DFT results

Task: estimate the PBEsol on HSE06 geometries result for a defect pair of magnesium substituting for silicon and vanadium substituting for silicon in 4H-SiC (4H polytype, charge -2, spin 1/2, on the quasi-cubic site of Si and the quasi-cubic site of Si, about C1 symmetry, nucleus: Si with 4 C at 1.82 to 1.90 Å, 3.05 Å from the atom with the most spin) (remark: the isotropic part lacks core polarization).
Answer: isotropic ²⁹Si hyperfine coupling a -38.9 MHz and axial ²⁹Si hyperfine coupling b (A∥ = a + 2b) -1.19 MHz